Calculated properties

Calculations on a Ba4Zn5As4O3(151) slab [C2221, #20] with r2SCAN+rVV10 yield a γ_surf of 0.81 J/m^2.
Calculations on a Ca5Ge3O11(100) slab [C2/m, #12] with r2SCAN (remark: perhaps lowered by a distortion) yield a γ_surf of 0.83 J/m^2.
Calculations on a BiPtO(001) slab [P4/nmm, #129] with r2SCAN+rVV10 yield a γ_surf of 0.52 J/m^2.
With r2SCAN, we obtain for the (110) surface of HfZr2O6 [Pca21] a γ_surf of 1.53 J/m^2.
Calculations on the (100) surface of Li5AlTe4 [P21/m] with r2SCAN yield a γ_surf of 0.24 J/m^2.
With r2SCAN, we obtain for the (110) surface of ZnSiP2 (zinc silicon phosphide) [Pna21, #33] (remark: may be polar) a γ_surf of 1.02 J/m^2.
Calculations on a Nb8Fe13Si3(0001) slab [P-3m1, #164] with r2SCAN yield a γ_surf of 2.57 J/m^2.
Calculations on the (0001) surface of Rb2BaSc9Hf6N18 [P-31m] with r2SCAN yield a γ_surf of 0.24 J/m^2.
With r2SCAN, we obtain for a K7Cu5Au24(010) slab [Immm, #71] a γ_surf of 0.34 J/m^2.
With r2SCAN, we obtain for a Ba3HgSnSe2S2F4(100) slab [C2221, #20] a γ_surf of 0.17 J/m^2.
Calculations on an YAg8Al4(321) slab [I4/mmm, #139] with r2SCAN yield a γ_surf of 1.23 J/m^2.
With r2SCAN, we obtain for a Ti2Co2GeTe(101) slab [I-42d, #122] (spin polarisation off) a γ_surf of 1.90 J/m^2.
Calculations on an AuCO3(111) slab [Cmcm, #63] with r2SCAN (remark: perhaps lowered by a distortion) yield a γ_surf of 0.16 J/m^2.
Calculations on a ScTi2VO6(01-12) slab [R3, #146] with r2SCAN (remark: may be polar) yield a γ_surf of 1.38 J/m^2.
With r2SCAN, we obtain for a Fe2TiSi(111) slab [Fm-3m, #225] (spin polarisation off) (remark: may be polar) a γ_surf of 3.51 J/m^2.
Calculations on the (110) surface of Cs2S (caesium sulfide) [I4/mcm, #140] with r2SCAN+rVV10 yield a γ_surf of 0.24 J/m^2.
With r2SCAN, we obtain for the (11-20) surface of Y3PdCu [R3] a γ_surf of 1.14 J/m^2.
Calculations on the (110) surface of CuCdBeGaTe4 [I-4] with r2SCAN yield a γ_surf of 0.34 J/m^2.
With r2SCAN, we obtain for a Co3Ir2Ga4Al(001) slab [C2/m, #12] a γ_surf of 1.60 J/m^2.
Calculations on a Cd2PCl(211) slab [I-42d, #122] with r2SCAN yield a γ_surf of 0.41 J/m^2.
With r2SCAN, we obtain for a Nb2CSe2(0001) slab [R-3m, #166] a γ_surf of 0.05 J/m^2.
With r2SCAN, we obtain for a La2CuAl3(20-21) slab [P6/mmm, #191] a γ_surf of 0.95 J/m^2.
Calculations on a Ga28As6P21N(10-11) slab [R3, #146] with r2SCAN yield a γ_surf of 1.00 J/m^2.
With r2SCAN, we obtain for a FeCo2Si3(100) slab [P212121, #19] a γ_surf of 2.03 J/m^2.
With r2SCAN, we obtain for a NbPd2(112) slab [I4/mmm, #139] a γ_surf of 2.10 J/m^2.
Calculations on a Ca4(CN2)N2(001) slab [Pnma, #62] with r2SCAN+rVV10 yield a γ_surf of 0.98 J/m^2.
Calculations on the (311) surface of Sc2NiRu [Fm-3m] with r2SCAN yield a γ_surf of 2.08 J/m^2.
With r2SCAN+U+rVV10, we obtain for the (010) surface of GaV3O8 [Cm] a γ_surf of 0.99 J/m^2.
With r2SCAN+U, we obtain for a Ba2CdMnO4(0001) slab [P3121, #152] a γ_surf of 0.71 J/m^2.
Calculations on the (100) surface of Cs2PdTe2 [Immm] with r2SCAN+rVV10 yield a γ_surf of 0.41 J/m^2.
With r2SCAN+rVV10, we obtain for the (001) surface of KHTe2O6F2 [P1] a γ_surf of 0.37 J/m^2.
Calculations on the (101) surface of PbCdBr4 [P2/c] with r2SCAN+rVV10 yield a γ_surf of 0.21 J/m^2.